Simulation summary

At the DFT (PBEsol) level, tetragonal Ag2O4PbPd (I-4m2, #119) shows a volume of 13.4 Å³/atom. At the revTPSS level, rhombohedral Cl9In5 (R-3c, #167) (pressure: 3 GPa) (remark: doubtful) shows a hole mass (harmonic mean over directions) of 2.897 m_e. According to B3LYP, rhombohedral AsIn5P4 (R3m, #160) has a theoretical smallest direct gap of 1.008 eV. At the RPBE level, trigonal C2SiSn (P3m1, #156) ((0001) biaxial strain, ε = +2.4%) shows a theoretical smallest direct gap of 1.632 eV. At the DFT (PBE) level, zinc-blende CdTe (F-43m) (on the lattice of HgTe) shows a theoretical band gap of 0.54 eV. As measured, unstrained CdTe (sphalerite, F-43m) has a band gap of 1.5 eV (at Γ). According to DFT (PBEsol), ZnIn2Se4 (I-4) (+0.75% biaxial strain in the (001) plane) has a lowest optical phonon at the zone centre (negative if imaginary) of 65.20 cm⁻¹. According to MACE-MPA-0 (machine-learned potential), monoclinic NiPdPt2Si4 (Pm, #6) has a bulk modulus of 171 GPa. At the r2SCAN meta-GGA level, orthorhombic Ir2O7Sr3 (Ccce, #68) shows a volume of 13.2 Å³/atom.